Hf₀.₅Zr₀.₅O₂ with the monoclinic P21/c structure, Sr acceptors on 3.12% of the cation sublattice, O-site vacancies (1.56%) providing charge compensation, clamped to the polar phase's (001) plane at +1% biaxial strain, in its own lowest orientation, one quasi-random Zr16Hf15SrO63 cell by LDA (remark: not checked against measurements) -> mean static relative permittivity at constant strain 19.1, static relative permittivity perpendicular to the film plane, strain held fixed, long axis along the normal and twofold axis lying in the plane 15.8, mean optical dielectric constant 5.11, smallest principal component of the clamped static dielectric tensor 15.5, intermediate principal value of the clamped static dielectric tensor 20.5, largest eigenvalue of the static dielectric tensor at fixed strain 21.1
ferroelectric LiTaO3 (space group R3c), C on Ta's site by r2SCAN with HSE06 band edges (remark: the host's gap is unsure; the carriers probably lie mostly on the host's atoms; this method missed its lab check) -> transition level (3+/-) above E_v 1.69 eV, transition level (3+/-) below E_c 3.75 eV